| formula | space group | theory | result |
|---|---|---|---|
| O-form P2O5 | - | r²SCAN | electron effective mass 0.55 m_e |
| Sr14Al8As3 | R-3 | r²SCAN | DOS at EF 0.31 per eV per atom |
| YThPd2 | Amm2 | r²SCAN | (ρλ)_max (worst transport axis) 17.0 ×10⁻¹⁶ Ω m² |
| Cd4Be3Si3O12Te | P-43n | r²SCAN | Vzz at the Te nucleus 0.00 ×10²¹ V/m² |
| Ac2O(CN2)2 | C2/c | r²SCAN shifted to the HSE06 gap | refractive index at 589 nm for light polarized at 34° to a 1.88; refractive index along the b axis at 589 nm 2.05; principal refractive index at 589 nm (axis inclined 49° to c) 2.22 |
| CaPt4Sb2 | P4_2/mnm | r²SCAN | occupation n_5d per Pt atom 9.1; occupied Pt 5d band center relative to the Fermi level -3.52 eV; occupation n_5s per Sb atom 1.6; occupied Sb 5s band center relative to the Fermi level -10.72 eV; occupation n_5p per Sb atom 3.6; occupied Sb 5p band center relative to the Fermi level -4.69 eV |
| BaNd2In2O7 | P4_2/mnm | r²SCAN | hole effective mass in the ab plane 0.66 m_e |
| Li2InIO6 | R3 | r²SCAN shifted to the HSE06 gap | long-wavelength limit of the optical refractive index n∞ 1.91; electronic contribution to the dielectric constant 3.66; refractive index n (λ = 589 nm) 1.95; long-wavelength refractive-index anisotropy 0.005; birefringence (λ = 589 nm) 0.009; Abbe number 30 |
| Li2ScSbSe4 | P2/m | r²SCAN + spin-orbit coupling | SOC-induced valence-band spin splitting 0.00 meV; valence-band spin-splitting constant 0.00 eV Å; magnitude of the conduction-band spin splitting 0.00 meV; k-linear conduction-band spin-splitting coefficient 0.00 eV Å |
| VMn2Co3 | Cmmm | r²SCAN | DOS at EF 0.38 per eV per atom |
| Pd5Pt2Cu | Immm | r²SCAN | interband contribution to ε2 at 0.5 eV 115; interband contribution to ε2 at 0.75 eV 61; interband contribution to ε2 at 1 eV 42; interband contribution to ε2 at 1.25 eV 33; interband contribution to ε2 at 1.5 eV 24; interband contribution to ε2 at 2 eV 17 |
| Y2ScAlC | P4/mmm | r²SCAN | ħω_p 1.05 eV; vF,rms 2.76 ×10⁵ m/s; ρλ 133 ×10⁻¹⁶ Ω m²; lowest free-carrier plasma energy 0.83 eV; maximum Drude plasma frequency 1.39 eV; ρλ product along the best axis 78.6 ×10⁻¹⁶ Ω m² |
| CuFe3(PO4)4 | Pm | HSE06 | calculated smallest valence-to-conduction band separation at the same k-point 1.63 eV |
| MnAl | P4/nmm | r²SCAN | ħω_p 4.07 eV; vF,rms 4.79 ×10⁵ m/s; ρλ 14.8 ×10⁻¹⁶ Ω m²; lowest free-carrier plasma energy 2.95 eV; maximum Drude plasma frequency 4.53 eV; ρλ product along the best axis 12.1 ×10⁻¹⁶ Ω m² |
| CrFePd6 | P4/mmm | r²SCAN | DOS at EF 0.93 per eV per atom |
| defect chalcopyrite CdAl2S4 | - | r²SCAN | electron effective mass 0.30 m_e |
| Rb3GdBr6 | C2 | r²SCAN+rVV10 shifted to the HSE06 gap | long-wavelength limit of the optical refractive index n∞ 1.58; electronic contribution to the dielectric constant 2.49; refractive index n (λ = 589 nm) 1.60; long-wavelength refractive-index anisotropy 0.010; birefringence (λ = 589 nm) 0.011; Abbe number 44 |
| Ru3Sn2S2 | R-3m | r²SCAN | ħω_p 1.52 eV; vF,rms 2.17 ×10⁵ m/s; ρλ 49.1 ×10⁻¹⁶ Ω m²; lowest free-carrier plasma energy 0.96 eV; maximum Drude plasma frequency 1.74 eV; ρλ product along the best axis 38.1 ×10⁻¹⁶ Ω m² |
| MgNbRhZn | F-43m | r²SCAN | volume-normalised absorption cross-section of a small spherical particle in water over 400–700 nm 14 μm²/μm³; volume-normalised absorption cross-section of a small spherical particle in water over 700–1350 nm 1.7 μm²/μm³ |
| ErNbO4 | C2/c | r²SCAN | elastic stiffness C11 250 GPa; elastic stiffness C12 83.9 GPa; elastic stiffness C13 169 GPa; elastic stiffness C22 249 GPa; elastic stiffness C23 90.9 GPa; elastic stiffness C33 288 GPa |
| Cr2MoO8 | Cm | HSE06 | calculated smallest valence-to-conduction band separation at the same k-point 2.76 eV |
| V2MoPt8 | C2/m | r²SCAN | abs(CQ) for Mo 0.461 MHz; highest zero-field quadrupole resonance frequency of the Mo nuclei 0.137 MHz |
| YScPdAg | P4mm | r²SCAN | hyperbolic bandwidth 0.00 eV; absorptive part ε2 of the interband dielectric function averaged from 800 to 2500 nm 16 |
| Y3Si2O8Cl | Pnma | r²SCAN | formation enthalpy -3.51 eV/atom |